First-principles data

[revTPSS] ScHfBi (#129): formation energy = -0.47 eV atom⁻¹
[RPA@r²SCAN] ZrPdSi (#186): formation energy = -0.88 eV atom⁻¹
[GGA-PBEsol] CrFe5Ga2 (I4/mmm): formation energy = -0.07 eV atom⁻¹
[rev-vdW-DF2] W3SeS (#63): formation energy = 0.00 eV atom⁻¹
[SevenNet-0 (machine-learned potential)] Lu3O8 (P-62m): formation energy = -1.77 eV atom⁻¹
[HSE] Cd3S2Te (#8), P1 ordering: formation energy = -0.66 eV atom⁻¹
[SOGGA] NiPtAgCuGa4 (#25): formation energy = -0.22 eV atom⁻¹
[HSE] Ga2CS (#122): formation energy = -0.24 eV atom⁻¹
[SCAN] MgLaNi2Bi2 (#164): formation energy = -0.44 eV atom⁻¹
[GAM] NaGeBi (#186): formation energy = 0.00 eV atom⁻¹
[GGA-PBEsol] SrCaFeSnO6 (#216): formation energy = -2.10 eV atom⁻¹
[PET-OMat-S (machine-learned potential)] ZrPt2Ge3 (#139): formation energy = -0.50 eV atom⁻¹
[DFT-LDA] Hf3MoC3N (Amm2) (remark: doubtful: it includes the strain energy of another functional's geometry): formation energy = -1.08 eV atom⁻¹
[r²SCAN] SnPbTi2O6 (#38): formation energy = -2.53 eV atom⁻¹
[SevenNet-0 (machine-learned potential)] NaBaAs (#189): formation energy = -0.88 eV atom⁻¹
[PET-MAD-S 1.6 (machine-learned potential)] PbGe6S2Se5 (#12): formation energy = -0.22 eV atom⁻¹
[GGA-PBEsol] NbSn2 (#140): formation energy = -0.17 eV atom⁻¹
[GGA-PBEsol] Ta4Ag (I4/m): formation energy = 0.18 eV atom⁻¹
[MACE-MPA-0 (machine-learned potential)] Ti3Te4 (#166) (remark: doubtful: it includes the strain energy of another functional's geometry): formation energy = -0.48 eV atom⁻¹
[r²SCAN-L] W2NiPt (#47): formation energy = -0.02 eV atom⁻¹
[WC] Pb3SnSeSTe2 (#6), Pm configuration, 40% heteroatomic pairs (remark: doubtful: it includes the strain energy of another functional's geometry): formation energy = -0.46 eV atom⁻¹
[SevenNet-0 (machine-learned potential)] Fe6CoPt2Rh (#99): formation energy = -0.13 eV atom⁻¹
[DFT-LDA] SnGeO3 (#162): formation energy = -1.56 eV atom⁻¹
[GGA-PBEsol] Hf3NbO8 (#115): formation energy = -3.34 eV atom⁻¹
[revTPSS] Rb2Ag2HfO4 (#21) (remark: doubtful: it includes the strain energy of another functional's geometry): formation energy = -1.40 eV atom⁻¹
[r²SCAN+rVV10] TaMoCo5Rh (P4/mmm) (remark: doubtful: a missing or small moment may come from starting with too little spin, or none): formation energy = -0.03 eV atom⁻¹
[GGA-PBEsol] Ca2FeRu3Si2P2 (Cm): formation energy = -0.84 eV atom⁻¹
[r²SCAN] In3Ga2N3Sb2 (Imm2): formation energy = -0.11 eV atom⁻¹
[HSE] YZrCo2 (P4/mmm): formation energy = -0.43 eV atom⁻¹
[GGA-PBEsol] Sb8O8Te3S (P4/mmm): formation energy = -0.89 eV atom⁻¹
[TM] Y3PdNiCuGa3 (#174): formation energy = -0.68 eV atom⁻¹
[GGA-PBEsol] ZnLa2C2 (I4/mmm): formation energy = -0.01 eV atom⁻¹